First-principles data

Within r²SCAN, ScIn₂Al [P4/mmm, #123] is found to have an interband imaginary permittivity ε″ at 3 eV of 13 and an interband imaginary permittivity ε″ at 5 eV of 8.1.
FrKN₄ [I4₁/amd, #141] was studied in r²SCAN, where its interband imaginary permittivity ε″ at 3 eV equals 0.37 and its interband imaginary permittivity ε″ at 5 eV equals 0.20.
Y₂NiTe [R3m, #160] was studied in r²SCAN+rVV10, where its interband imaginary permittivity ε″ at 0.5 eV equals 34, its interband imaginary permittivity ε″ at 0.75 eV equals 33, its interband imaginary permittivity ε″ at 1 eV equals 22, its interband imaginary permittivity ε″ at 1.25 eV equals 26, its interband imaginary permittivity ε″ at 1.5 eV equals 14 and its interband imaginary permittivity ε″ at 2 eV equals 10.
Ag₂SeBr₅ [Cmcm, #63] was studied in r²SCAN+rVV10, where its interband imaginary permittivity ε″ at 0.5 eV equals 0.00, its interband imaginary permittivity ε″ at 0.75 eV equals 0.02, its interband imaginary permittivity ε″ at 1 eV equals 0.11, its interband imaginary permittivity ε″ at 1.25 eV equals 0.21, its interband imaginary permittivity ε″ at 1.5 eV equals 0.62 and its interband imaginary permittivity ε″ at 2 eV equals 3.2.
Within r²SCAN, La₂Cu₄InGe₃ [P4̄m2, #115] is found to have an interband imaginary permittivity ε″ at 0.5 eV of 60, an interband imaginary permittivity ε″ at 0.75 eV of 32, an interband imaginary permittivity ε″ at 1 eV of 19, an interband imaginary permittivity ε″ at 1.25 eV of 14, an interband imaginary permittivity ε″ at 1.5 eV of 15 and an interband imaginary permittivity ε″ at 2 eV of 18.
Within r²SCAN, TiPt₅Ga [P4/mmm, #123] is found to have an interband imaginary permittivity ε″ at 3 eV of 25 and an interband imaginary permittivity ε″ at 5 eV of 6.6.
Within r²SCAN, BaPdPtAu₃ [P6̄m2, #187] is found to have an interband imaginary permittivity ε″ at 0.5 eV of 11, an interband imaginary permittivity ε″ at 0.75 eV of 18, an interband imaginary permittivity ε″ at 1 eV of 23, an interband imaginary permittivity ε″ at 1.25 eV of 26, an interband imaginary permittivity ε″ at 1.5 eV of 28 and an interband imaginary permittivity ε″ at 2 eV of 13.
Within r²SCAN, Ti₃GeCN [P3̄m1, #164] is found to have an interband imaginary permittivity ε″ at 3 eV of 12 and an interband imaginary permittivity ε″ at 5 eV of 10.
Within r²SCAN, Mg₃GeN [Pm3̄m, #221] is found to have an interband imaginary permittivity ε″ at 0.5 eV of 38, an interband imaginary permittivity ε″ at 0.75 eV of 31, an interband imaginary permittivity ε″ at 1 eV of 24, an interband imaginary permittivity ε″ at 1.25 eV of 9.7, an interband imaginary permittivity ε″ at 1.5 eV of 4.4 and an interband imaginary permittivity ε″ at 2 eV of 3.1.
Pt₅Cu₃ [Cmmm, #65] was studied in r²SCAN, where its interband imaginary permittivity ε″ at 0.5 eV equals 172, its interband imaginary permittivity ε″ at 0.75 eV equals 74, its interband imaginary permittivity ε″ at 1 eV equals 44, its interband imaginary permittivity ε″ at 1.25 eV equals 34, its interband imaginary permittivity ε″ at 1.5 eV equals 28 and its interband imaginary permittivity ε″ at 2 eV equals 19.
Ca4AgIn [P21/m] was studied in r²SCAN, where its interband imaginary permittivity ε″ at 3 eV equals 3.9 and its interband imaginary permittivity ε″ at 5 eV equals 3.8.
Within r²SCAN+U, EuMn7O12 [Im-3] is found to have an interband imaginary permittivity ε″ at 0.5 eV of 13, an interband imaginary permittivity ε″ at 0.75 eV of 12, an interband imaginary permittivity ε″ at 1 eV of 9.6, an interband imaginary permittivity ε″ at 1.25 eV of 5.2, an interband imaginary permittivity ε″ at 1.5 eV of 3.3 and an interband imaginary permittivity ε″ at 2 eV of 2.3.
BaSi [Cmcm, #63] was studied in r²SCAN, where its interband imaginary permittivity ε″ at 0.5 eV equals 13, its interband imaginary permittivity ε″ at 0.75 eV equals 12, its interband imaginary permittivity ε″ at 1 eV equals 9.4, its interband imaginary permittivity ε″ at 1.25 eV equals 8.1, its interband imaginary permittivity ε″ at 1.5 eV equals 7.4 and its interband imaginary permittivity ε″ at 2 eV equals 9.5.
Ca₄PtAu₃ [Pmm2, #25] was studied in r²SCAN, where its interband imaginary permittivity ε″ at 0.5 eV equals 24, its interband imaginary permittivity ε″ at 0.75 eV equals 17, its interband imaginary permittivity ε″ at 1 eV equals 21, its interband imaginary permittivity ε″ at 1.25 eV equals 15, its interband imaginary permittivity ε″ at 1.5 eV equals 11 and its interband imaginary permittivity ε″ at 2 eV equals 10.
Within r²SCAN, VRh₆Sb [P4/mmm, #123] is found to have an interband imaginary permittivity ε″ at 3 eV of 20 and an interband imaginary permittivity ε″ at 5 eV of 6.7.
Within r²SCAN, MnPt₄Cu₄ [I4/mmm, #139] is found to have an interband imaginary permittivity ε″ at 0.5 eV of 50, an interband imaginary permittivity ε″ at 0.75 eV of 37, an interband imaginary permittivity ε″ at 1 eV of 35, an interband imaginary permittivity ε″ at 1.25 eV of 29, an interband imaginary permittivity ε″ at 1.5 eV of 28 and an interband imaginary permittivity ε″ at 2 eV of 21.